DFT results

With DFT (r2SCAN), we obtain for Sc6RuPd5 [Cmmm] a plasma energy of 5.27 eV, an RMS Fermi velocity of 5.69 ×10⁵ m/s, an interconnect figure of merit ρλ of 10.5 ×10⁻¹⁶ Ω m², a lowest Drude plasma frequency of 5.11 eV, an ω_p,max of 5.44 eV and an electrical resistivity times electron mean free path (ρ·λ) for transport along the best axis of 10.0 ×10⁻¹⁶ Ω m².
With DFT (r2SCAN), we obtain for the 121Sb Mössbauer spectrum of Sc5Al2Sb [I4/mcm] a Sb isomer shift δ (vs. InSb) of 1.78 mm/s, a quadrupole coupling eQV_zz at the Sb site of 3.87 mm/s, a zz component of the Sb electric-field-gradient tensor in its principal axis system of -8.82 ×10²¹ V/m² and a (V_xx − V_yy)/V_zz at the Sb site of 0.00.
With r²SCAN+U+rVV10, we obtain for Tl2NiI6 [C2/m] a minimum nickel–iodine bond distance d_min of 2.66 angstrom and a minimum thallium–iodine bond distance d_min of 3.55 angstrom.
Calculations on CsRb2ZnF6 [P21/c] with DFT (r2SCAN) yield a formation energy from the elements of -2.6 eV per atom.
Calculations on YPd4AuAl2 [I4/mmm] with DFT (r2SCAN) yield an imaginary part of the dielectric constant due to interband transitions at 3 eV of 14 and an imaginary part of the dielectric constant due to interband transitions at 5 eV of 6.5.
With r²SCAN+U, we obtain for Ti4VO8 [P1] a zz component of the V electric-field-gradient tensor in its principal axis system of -2.98 ×10²¹ V/m², a (V_xx − V_yy)/V_zz at the V site of 0.14, a magnitude of the V quadrupole coupling constant of 3.75 MHz and a highest zero-field quadrupole resonance frequency of the V nuclei of 0.802 MHz.
Calculations on IrPdZn5 [P4/mmm] with DFT (r2SCAN) yield a zz component of the Pd electric-field-gradient tensor in its principal axis system of 2.80 ×10²¹ V/m², a (V_xx − V_yy)/V_zz at the Pd site of 0.00, a magnitude of the Pd quadrupole coupling constant of 44.7 MHz and a highest zero-field quadrupole resonance frequency of the Pd nuclei of 13.4 MHz.
With r²SCAN+rVV10, we obtain for ordered YSb0.8P0.2 [I4/mmm] an average Bader volume of Y of 16.5 Å3, an average Bader volume of Sb of 41.1 Å3 and an average Bader volume of P of 35.5 Å3.